Simulation summary

TiN (100), bare, reaction RuCpEt(CO)2 → Ru(C5H5)Et(CO)* + CO* (RuCpEt(CO)2 = dicarbonyl(cyclopentadienyl)(ethyl)ruthenium) at a full inhibitor layer of butanethiol (bound by BuSH → C4H9S* + ½ H2; 5.6 per nm²), 1.78 nm² supercell / rev-vdW-DF2//r²SCAN+rVV10 (remark: not checked against measurements; a structure isn't fully relaxed; from a constrained structure, not a true saddle; its electronic state is in doubt; other bonds change too; the reference layer relaxed to a lower form) / energy barrier with respect to the adsorbed state: 5.72 eV